DFT (PBEsol) gives a (110)-oriented Y5Bi4S surface (space group No. 87) (d_slab = 6.8 Å) a surface energy σ of 0.86 J/m^2.
DFT (LDA) predicts that the (001) surface of Hf2NbC3 (space group I4/mmm) (6.8 Å film) (remark: doubtful: it includes the strain energy of another functional's geometry) has a surface energy σ of 2.09 J/m^2.
r2SCAN+rVV10 predicts that a (11-20)-oriented ZnHfN2 surface (space group No. 156) (d_slab = 6.5 Å) has a surface energy σ of 1.91 J/m^2.
hybrid DFT (HSE06) gives the (10-10) surface of La6AlTe2 (space group P-62m) (22.4 Å film) (remark: doubtful: it includes the strain energy of another functional's geometry) a surface energy σ of 0.59 J/m^2.
MS0 gives a (110)-oriented Mg3IrAu2 surface (space group No. 123) (d_slab = 4.4 Å) (remark: doubtful: it includes the strain energy of another functional's geometry) a surface energy σ of 1.21 J/m^2.
r2SCAN+SOC predicts that a (100)-oriented V6Mo surface (space group No. 12) (d_slab = 13.3 Å) has a surface energy σ of 3.05 J/m^2.
hybrid DFT (HSE06) predicts that the (10-10) surface of Hf6CuAs2 (space group P-62m) (12.7 Å film) (remark: doubtful: it includes the strain energy of another functional's geometry) has a surface energy σ of 1.83 J/m^2.
r2SCAN+rVV10 gives a (100)-oriented CaCoSi surface (space group No. 129) (d_slab = 13.5 Å) a surface energy σ of 1.56 J/m^2.
r2SCAN+SOC gives the (10-10) surface of Sc3RuRh2Ga3 (space group P-62m) (18.9 Å film) (remark: doubtful: it includes the strain energy of another functional's geometry) a surface energy σ of 1.74 J/m^2.
DFT (r2SCAN) predicts that a (001)-oriented InNbO4 surface (space group No. 12) (d_slab = 13.3 Å) has a surface energy σ of 0.99 J/m^2.
r2SCAN+SOC predicts that a (311)-oriented WRh3 surface (space group No. 221) (d_slab = 10.4 Å) (remark: doubtful: it includes the strain energy of another functional's geometry) has a surface energy σ of 2.86 J/m^2.
DFT (r2SCAN) gives a (001)-oriented NbPtGe surface (space group No. 62) (d_slab = 15.0 Å) a surface energy σ of 1.86 J/m^2.
r2SCAN+SOC gives a (10-11)-oriented BaZn2Bi2 surface (space group No. 164) (d_slab = 7.2 Å) (remark: doubtful: it includes the strain energy of another functional's geometry) a surface energy σ of 0.25 J/m^2.
DFT (r2SCAN) gives a (100)-oriented W2CoPt surface (space group No. 139) (d_slab = 7.5 Å) a surface energy σ of 3.20 J/m^2.
hybrid DFT (HSE06) predicts that a (100)-oriented Ca3Mg2Al7 surface (space group No. 12) (d_slab = 13.8 Å) (remark: doubtful: it includes the strain energy of another functional's geometry) has a surface energy σ of 0.85 J/m^2.
r2SCAN+SOC predicts that a (001)-oriented MoIrAl surface (space group No. 74) (d_slab = 11.2 Å) has a surface energy σ of 2.09 J/m^2.
r2SCAN+SOC predicts that a (010)-oriented LaPdCuSn2 surface (space group No. 11) (d_slab = 11.1 Å) (remark: doubtful: it includes the strain energy of another functional's geometry) has a surface energy σ of 1.05 J/m^2.
PET-OMAD-S (machine-learned potential) gives a (11-20)-oriented Hg2ZnTe3 surface (space group No. 156) (d_slab = 6.7 Å) a surface energy σ of 0.20 J/m^2.
PET-OMat-S (machine-learned potential) predicts that a (11-20)-oriented Ag2Cu4Al surface (space group No. 160) (d_slab = 4.1 Å) has a surface energy σ of 1.19 J/m^2.
SevenNet-l3i5 (machine-learned potential) predicts that the (100) surface of Sc4CS3 (space group I4/mmm) (10.1 Å film) has a surface energy σ of 0.50 J/m^2.
hybrid DFT (HSE06) predicts that a (010)-oriented V3W3Cr2 surface (space group No. 71) (d_slab = 6.4 Å) (remark: doubtful: it includes the strain energy of another functional's geometry) has a surface energy σ of 3.56 J/m^2.
HISS gives a (11-20)-oriented CuSiAsS surface (space group No. 160) (d_slab = 7.5 Å) (remark: doubtful: it includes the strain energy of another functional's geometry) a surface energy σ of 0.69 J/m^2.
r2SCAN+SOC predicts that the (11-20) surface of Y3GeTe2 (space group P-3m1) (8.5 Å film) (remark: doubtful: it includes the strain energy of another functional's geometry) has a surface energy σ of 1.07 J/m^2.
DFT (PBEsol) gives the (010) surface of TiPtSi2 (space group Pmn21) (16.7 Å film) a surface energy σ of 1.77 J/m^2.